Calculated properties

[MS-B86bl] MgTi₂O₄ (Cmcm), -3% (001) biaxial strain: near-Fermi-level density of states (DOS, window half-width ≈ 0.4 eV) = 0.386 states/eV per atom
[rev-vdW-DF2] V₂Sn₃SSe₉ (P3m1): near-Fermi-level density of states (DOS, window half-width ≈ 0.4 eV) = 0.448 states/eV per atom, spin polarisation in the vicinity of the Fermi level = 65.03 %, highest spin magnetic moment among all atomic sites = 1.341 Bohr magnetons
[WC] Cu₄Ag₂Al₉ (C2): near-Fermi-level density of states (DOS, window half-width ≈ 0.4 eV) = 0.313 states/eV per atom
[HSE06] Hf₄GaS₈ (F4̄3m): near-Fermi-level density of states (DOS, window half-width ≈ 0.4 eV) = 0.336 states/eV per atom, shear modulus (VRH average) = 22.17 GPa, aggregate Young's modulus Y (VRH) = 55.81 GPa, C11 = 66.49 GPa, C12 = 24.56 GPa, C44 = 23.01 GPa
[r2SCAN+D3(BJ)] Mo3PtS7Te (Pm), -1.2% uniaxial strain along [100] (remark: doubtful: the average over energy may be far from the value at the Fermi level itself, and can even change the other way): near-Fermi-level density of states (DOS, window half-width ≈ 0.4 eV) = 0.135 states/eV per atom
[rev-vdW-DF2] Hf₄ZrS₉Te (P3m1), -1% (0001) biaxial strain: near-Fermi-level density of states (DOS, window half-width ≈ 0.4 eV) = 0.181 states/eV per atom, energy relative to the unstrained structure = 2.264 meV/atom, average in-plane stress (tensile positive) = -1.597 GPa
[PBEsol] Sc₂Ti₂BiSb (I4mm): near-Fermi-level density of states (DOS, window half-width ≈ 0.4 eV) = 1.104 states/eV per atom
[WC] Fe₁₄AlPb (Cmmm): near-Fermi-level density of states (DOS, window half-width ≈ 0.4 eV) = 0.968 states/eV per atom, spin polarisation in the vicinity of the Fermi level = -2.05 %, highest spin magnetic moment among all atomic sites = 2.290 Bohr magnetons